Computed values

bare Ru(0001), band of the antisymmetric C-H stretch of CH3 bonded to three Ru (one mode per cell) at the reacting site after the step AlMe2(OiPr) → AlMe(OiPr)* + Me*, 1.0 nm² cell by DFT-PBEsol (remark: such values missed their lab check in r2SCAN+rVV10; the product may have lower forms) → vibrational frequency in the harmonic approximation 2753 cm-1
monoclinic ZrO2 in P21/c, no. 14, Sc_Zr-Nb_Zr, in its lowest form at each charge by hybrid DFT (HSE06) (remark: not checked against measurements) → (0/−) acceptor level above the valence band 4.06 eV, pressure coefficient of ε(0/-1) − E_V 14 meV/GPa, d[E_C − ε(0/-1)]/dP -17 meV/GPa
SiH(NMe2)3 adsorbed on Si(100)-(2×1), with one F on each dimer atom, coverage 0.85 per nm², intact by rev-vdW-DF2//r2SCAN+rVV10 (remark: not checked against measurements) → ΔE_ads (negative means binding) -0.52 eV
bare Ge(100), with buckled dimers (p(2×2)), reaction Ti(NMe2)4 → Ti(NMe2)3* + NMe2* (dissociative adsorption), 1.28 nm² cell by rev-vdW-DF2//r2SCAN+rVV10 (remark: r2SCAN+rVV10 missed its lab check on barriers; a higher saddle may lie on the way; the saddle covers only a later part of the step) → apparent activation energy (TS relative to the separated reactants) -1.04 eV
the aqueous oxidation of the Si-Si bond of SiF2-Si on an edge of a ten-atom cage cut from silicon and capped with H, as on a (100) face (a cluster model of silicon) by H2O2 with HCl, 3 further explicit waters, etchant at 1 mol/L, its parts already together, multistep oxidation by r2SCAN-D4/SMD//B3LYP-D4 (remark: this method missed its lab check; the change with temperature is unreliable) → common logarithm of the transition-state theory (TST) rate per bond per second with 1 molar pre-associated etchant at 80 °C 3.1
In-Ga-Zn oxide (amorphous, 2:3:1 metal atomic ratio), Ga atom (bonded to 4 O; 3.60 Å from the defect) at an O vacancy (charge 0; the missing O was bonded to 3 In; nearest metals In at 1.4 Å, In at 2.1 Å, In at 2.2 Å, Ga at 3.1 Å and Zn at 3.3 Å) by HSE06 on r2SCAN geometries (remark: such values missed their lab check; a learned potential made the glass) → ⁷¹Ga quadrupole coupling C_Q (eQV_zz/h) -14.3 MHz
C in Fd-3m, S on C's site next to interstitial H, charge -1, Cs symmetry, local vibrational mode: the highest of 3, mainly a stretch of S-H by DFT (r2SCAN) → fraction of the mode's kinetic energy localized on the defect's H atom 0.98, modal KE fraction (S neighbour, 1.28 Å from defect H) 0.02, vibration angle of the defect's H atom from a ⟨111⟩ direction 0 degrees
decomposition of surface-bound SiF2CH3 to surface-bound SiFCH3 and fluorine adatom on Pt(111) by harmonic transition-state theory on r2SCAN+rVV10//rev-vdW-DF2 (remark: the same calculation in rev-vdW-DF2 missed its lab check on barriers) → log10 of the rate constant of the forward reaction in s⁻¹ at 200 °C -4.5, log10 of the rate constant of the forward reaction in s⁻¹ at 300 °C -1.5, log10 of the rate constant of the forward reaction in s⁻¹ at 400 °C 0.6, log10 of the reverse rate coefficient in s⁻¹ per surface site at 300 °C, for unit coverages of the reacting species 10.8